formula  symmetry  case  theory  remark  formation energy [eV atom⁻¹]  measured
InGa5AsSb5  P3m1, trigonal  -  r2SCAN meta-GGA  -  -0.26  -
Ta2MoGe2Si4  C2, monoclinic  -  PET-OMat-S (machine-learned potential)  -  -0.34  -
gallium phosphide (Ga13P2)  R-3m, rhombohedral  -  r2SCAN meta-GGA  -  0.02  -
Re3MoS4Te4  R3m, rhombohedral  -  GGA-PBEsol  -  -0.50  -
NbS2  P63/mmc  started as P63/mmc  MACE-MPA-0 (machine-learned potential)  doubtful: it includes the strain energy of another functional's geometry  -0.99  NbS2 (phase not stated): formation enthalpy = -356 kJ/mol, or -1.23 eV/atom (298.15 K)
tantalum tin selenide (TaSn3Se8)  P3m1, trigonal  -  DFT-LDA  doubtful: it includes the strain energy of another functional's geometry  -0.40  -
CaIn2GeCl6  R3  -  DFT-LDA  doubtful: it includes the strain energy of another functional's geometry  -1.37  -
cytosine monohydrate (C4H7N3O2)  P21/c  -  r2SCAN+D3(BJ)  -  -0.26  -
RbHg2GaTe4  I222  -  HSE06 hybrid DFT  -  -0.53  -
Hf4GaC2Te  P-6m2  -  GGA-PBEsol  -  -0.84  -
intermetallic NbRu2RhAl2  P4mm, tetragonal  -  HSE06 hybrid DFT  doubtful: it includes the strain energy of another functional's geometry  -0.89  -
intermetallic Pd2AuTl  Pm-3m, cubic  -  PET-MAD-S 1.6 (machine-learned potential)  -  -0.18  -